Simulation summary

## aqueous cleavage of the Sn-O bond of Sn(OH)3-OSn(OH)2CH3 (a cluster model of a tin-oxo resist) by water, 3 further explicit waters, in pure water, hydrolysis
ωB97M-V/SMD//B3LYP-D4 results
remark: this method missed its lab check; the metal has fewer neighbors than in many solids, so may react far more easily than its film; the metal may hold too few waters; ωB97M-V's barriers on metals are below measured ones; forms with a further bridge, which can be much lower, were left out
ΔG‡(25 °C, largest rise from reactants or any earlier minimum): 40.8 kJ mol⁻¹
base-10 logarithm of the per-bond Eyring rate (s⁻¹) in neat water at 25 °C: 5.6

## the aqueous cleavage of the Si-O bond of Si(OH)F2-OSiH3 (a cluster model of SiO2) by F⁻, 3 further explicit waters, etchant at 1 mol/L, an alternative to the lowest path found, associative path
PBE0-D3(BJ)/SMD//B3LYP-D4 results
remark: this method missed its lab check; rough, as a constrained structure stands in for a saddle
ΔG‡(25 °C, largest rise from reactants or any earlier minimum): 69.6 kJ mol⁻¹

## aqueous germanium–germanium bond oxidation in the GeH(GeH3)2–GeH3 cluster model of Ge with HO2⁻ as the oxidant, 3 further explicit waters, etchant at 1 mol/L, one-step oxidation
r2SCAN-D4/SMD//B3LYP-D4 results
remark: this method missed its lab check; ωB97M-V's barriers for Ge and SiGe are far above those from measured etch rates
ΔG‡(25 °C, largest rise from reactants or any earlier minimum): 81.2 kJ mol⁻¹
log₁₀(k_TST/s⁻¹) per bond (25 °C, [etchant] = 1 M): -1.4

## aqueous cleavage of the Si-N bond of Si(NH2)2-NH in the ring Si(NH2)2NH(SiH2NH) (a cluster model of silicon nitride) by F⁻, 3 further explicit waters, etchant at 1 mol/L, associative path
DLPNO-CCSD(T)/CBS//B3LYP-D4 plus ωB97M-V/SMD solvation results
remark: this method missed its lab check; ωB97M-V's Si-N barriers are far below those from measured etch rates
ΔG‡(25 °C, largest rise from reactants or any earlier minimum): 61.9 kJ mol⁻¹
log₁₀(k_TST/s⁻¹) per bond (25 °C, [etchant] = 1 M): 1.9

## Ge–H bond-breaking reaction between HF and the GeH(GeH3)2–H cluster model of Ge in water, 6 further explicit waters, etchant at 1 mol/L, direct path with no adduct
ωB97M-V/C-PCM//B3LYP-D4 results
remark: this method missed its lab check; ωB97M-V's barriers for Ge and SiGe are far above those from measured etch rates
ΔG‡(25 °C, largest rise from reactants or any earlier minimum): 152.3 kJ mol⁻¹
log₁₀(k_TST/s⁻¹) per bond (25 °C, [etchant] = 1 M): -13.9

## Si–N bond cleavage in Si(CH3)(OH)2-NHSiH3 (a cluster model of SiCN) by F⁻ in aqueous solution, 3 further explicit waters, etchant at 1 mol/L, associative path
DLPNO-CCSD(T)/CBS//B3LYP-D4 plus ωB97M-V/SMD solvation results
remark: this method missed its lab check; ωB97M-V's Si-N barriers are far below those from measured etch rates
ΔG‡(25 °C, largest rise from reactants or any earlier minimum): 81.9 kJ mol⁻¹
log₁₀(k_TST/s⁻¹) per bond (25 °C, [etchant] = 1 M): -1.6

## rupture of the Si–N linkage upon OH⁻ attack on Si(NHSiH3)2(NH2)–NH2 (a molecular model of silicon nitride) in aqueous media, 3 further explicit waters, etchant at 1 mol/L, associative path
LC-ωPBE-D3(BJ)/SMD//B3LYP-D4 results
remark: this method missed its lab check; ωB97M-V's Si-N barriers are far below those from measured etch rates
ΔG‡(25 °C, largest rise from reactants or any earlier minimum): 64.1 kJ mol⁻¹
log₁₀(k_TST/s⁻¹) per bond (25 °C, [etchant] = 1 M): 1.6

## aqueous cleavage of the Ge-Ge bond of GeH3-GeH3 (a cluster model of germanium) by HF2⁻, 3 further explicit waters, etchant at 1 mol/L, an alternative to the lowest path found, direct path with no adduct
LC-ωPBE-D3(BJ)/SMD//B3LYP-D4 results
remark: this method missed its lab check; rough, as a constrained structure stands in for a saddle; ωB97M-V's barriers for Ge and SiGe are far above those from measured etch rates
ΔG‡(25 °C, largest rise from reactants or any earlier minimum): 166.1 kJ mol⁻¹

## aqueous Si-O bond rupture in the Si(NHSiH3)2(OH)-OSiH3 cluster model of Si oxynitride with HF as the etching species, 3 further explicit waters, etchant at 1 mol/L, an alternative to the lowest path found, associative path
ωB97M-V/SMD//B3LYP-D4 results
remark: this method missed its lab check
ΔG‡(25 °C, largest rise from reactants or any earlier minimum): 54.3 kJ mol⁻¹

## aqueous Si–N bond cleavage in Si(OH)3-NHSiH3 (Si3N4 cluster model) by H2O with the assistance of H3PO4, 3 further explicit waters, etchant at 1 mol/L, associative path
r2SCAN-D4/SMD//B3LYP-D4 results
remark: this method missed its lab check; ωB97M-V's Si-N barriers are far below those from measured etch rates
ΔG‡(25 °C, largest rise from reactants or any earlier minimum): 35.1 kJ mol⁻¹
log₁₀(k_TST/s⁻¹) per bond (25 °C, [etchant] = 1 M): 6.6

## Si–O bond cleavage in Si(OSiH3)(OH)2-OSiH3 (SiO2 cluster model) by two HF molecules in aqueous solution, 3 further explicit waters, etchant at 1 mol/L, its parts already together, associative path
LC-ωPBE-D3(BJ)/SMD//B3LYP-D4 results
remark: this method missed its lab check
ΔG‡(25 °C, largest rise from reactants or any earlier minimum): 66.6 kJ mol⁻¹
log10 of the reaction rate per bond in 1/s from the Eyring equation at 25 °C with the preassociated etchant complex at 1 M: 1.1

## breaking of the Si-O bond in SiH3-OH with HF2⁻ as the aqueous etching species, 3 further explicit waters, etchant at 1 mol/L, associative path
DLPNO-CCSD(T)/CBS//B3LYP-D4 plus ωB97M-V/SMD solvation results
remark: this method missed its lab check
ΔG‡(25 °C, largest rise from reactants or any earlier minimum): 66.9 kJ mol⁻¹
log₁₀(k_TST/s⁻¹) per bond (25 °C, [etchant] = 1 M): 1.1